amorphous Si3N4 with 4.3×10¹⁴ cm⁻² NH2 and 4.3×10¹⁴ cm⁻² NH, reaction N-[C3H7Cl2Si]* + MoCl5 → N-MoCl4* + [C3H7Cl2Si]Cl at a full inhibitor layer of trichloro(propyl)silane (bound by Si(nPr)Cl3 + H* → SiC3H7Cl2* + HCl; 2.6 per nm²), less one molecule per cell,, 1.16 nm² cell, gas at 10 Pa
functional: transition-state theory on rev-vdW-DF2//r2SCAN+rVV10
remark: not checked against measurements; from a constrained structure, not a true saddle; its edge-sharing tetrahedra may be unusually reactive; one patch of a glass that a learned potential made; the slab has a lower form; with estimated vibrations
log10 k_fwd (k_fwd in s⁻¹, adsorbed reactant) at 400 °C: -4.2

the reaction AlH(CH3)F* → Al(CH3)F* + H* on Al/Rh-terminated RhAl(110)
functional: rev-vdW-DF2
remark: this method missed its lab check
forward barrier E_a,fwd, referenced to the adsorbed reactant: 0.04 eV
apparent activation energy relative to the gas-phase reactant: -2.68 eV

a-InGaZnO4 (cooling rate 270 K/ps), Ga atom (bonded to 4 O at 1.80 to 1.95 Å), defect-free, quenched sample 4
functional: HSE06 on r2SCAN geometries
remark: such values missed their lab check; a learned potential made the glass
⁷¹Ga quadrupole coupling C_Q (eQV_zz/h): 27.4 MHz

an isolated pair of neutral F and Mn atoms, lowest electronic state found, relative to the separate atoms
functional: scalar-relativistic LDA
remark: not checked against measurements
interatomic potential at 1.5 Å: -4.538 eV

w-Al0.75Sc0.25N:Gd with Gd at 12.5% of cation sites, stress-free, one quasi-random Al30Sc12Gd6N48 cell, lowest unconstrained path found for polarization reversal in 48 formula units
functional: r²SCAN
remark: not checked against measurements
ΔE_sw (switching barrier): 46.0 meV per formula unit

a single Rh adatom at an A step (with a square microfacet), with Ag in every second site of its edge, of Rh(111)
functional: GGA-PBEsol
remark: the same calculation in r2SCAN+rVV10 missed its lab check on metal adatoms; the adatom is metastable, as it's lower once it enters or rearranges the surface; the added element's arrangement is assumed
energy change on adsorbing a free atom at the step's foot (negative if bound): -6.044 eV

H–Si(110) (every top-layer Si singly H-terminated), reaction Si-H* + SiH3Cl → Si-SiH2Cl* + H2, 1.25 nm² cell
functional: rev-vdW-DF2//r2SCAN+rVV10
remark: not checked against measurements
final-state energy with products adsorbed, relative to reactants at infinite separation: -0.23 eV
ΔE_rxn (separated reactants → separated products): -0.18 eV
energy of desorption of the volatile product: 0.05 eV

(0001)-oriented LaF3 surface, top La atom (originally bonded to 9 F) carrying 1 CH3COO (the surface has 1 F fewer), 1.33 nm² cell
functional: r2SCAN+rVV10
Bader net atomic charge (NAC) of La: 2.39 e
net Bader charge of all ligands: -0.77 e
outward movement of the La atom: 0.10 angstrom
minimum La-surface bond length: 2.41 angstrom
number of bonds anchoring the lanthanum atom to the surface that remain: 8

dissociative electron capture by CH2CN in the gas phase giving CN + CH2⁻, parent molecule: cyanomethyl radical
functional: r2SCAN-D4//ωB97X-D3(BJ)
remark: not checked against measurements
thermodynamic threshold energy at 0 K: 5.38 eV

SiH2I on tetragonal MoSi2(112) with Si termination
functional: RPBE//rev-vdW-DF2
remark: the same calculation in rev-vdW-DF2 missed its lab check
formation energy E_f with respect to gaseous SiH4, HI and H2: -1.13 eV

bimolecular surface reaction of Al(CH3)2 and MoOCl4 adsorbates to Al(CH3)2Cl and MoOCl3 adsorbates on the (110) face of molybdenum
functional: harmonic transition-state theory on rev-vdW-DF2
remark: this method missed its lab check on barriers; the path may rise further; only an estimate, as no saddle converged; further bonds break past the saddle
log10 of the forward rate constant in site⁻¹ s⁻¹ at 200 °C and unit coverages: 7.9
log10 of the forward rate constant in site⁻¹ s⁻¹ at 300 °C and unit coverages: 8.6
log10 of the forward rate constant in site⁻¹ s⁻¹ at 400 °C and unit coverages: 9.1
base-10 logarithm of the per-site reverse rate constant in s⁻¹ at 300 °C and unit coverages: 4.2

non-polar orthorhombic (Pbcn) HfO2 with Zr on 75% of the cation sites, with the dopants filling adjacent cation planes in turn, normal to the polar phase's b axis, stress-free, Zr24Hf8O64 cell
functional: r2SCAN+rVV10
average QTAIM atomic charge of Zr: 2.70 e
average QTAIM atomic charge of Hf: 2.73 e
average QTAIM atomic charge of O: -1.36 e